{"formula": "bare β-Si3N4(0001)", "case": "surface N atom (bonded to 2 Si, and to C of the adsorbate; 0.4 Å below the adsorbate-free surface's top heavy atom) beside intact adsorbed RuCp2, coverage 0.67 per nm²", "xc": "r²SCAN ΔSCF on r²SCAN+rVV10 geometries", "remark": "its lab check passed, but had no case like this; the surface is metastable, as it has a lower form; partly dissociated, with a bond stretched by over 18%", "N 1s binding energy (referenced to the vacuum level of the adsorbate-free surface, calibrated to one measured line) [eV]": 403.10, "N 1s chemical shift referenced to the substrate's own N 1s line [eV]": 0.46, "initial-state contribution to the N 1s core-level shift relative to the substrate peak [eV]": 0.35, "relaxation contribution to the N 1s chemical shift with respect to the substrate peak [eV]": 0.11}
{"formula": "α-cristobalite SiO2(101) surface with 4.9 single silanol groups per nm²", "case": "N atom (in C4H15HfN2O3Si; bonded to 2 C, Si and Hf) of the adsorbed product of the step Hf-O-H* + SiH(NMe2)3 → Hf-O-SiH(NMe2)2* + HNMe2 (earlier: HfCl4 binds at O-H and loses Cl as HCl, then H2O replaces the grafted group's Cl with OH, releasing HCl (three times)), coverage = 0.61/nm2", "xc": "PBEsol ΔSCF on r²SCAN+rVV10 geometries", "remark": "its lab check passed, but had no case like this; the product may have lower forms", "N 1s binding energy (referenced to the vacuum level of the adsorbate-free surface, calibrated to one measured line) [eV]": 404.94}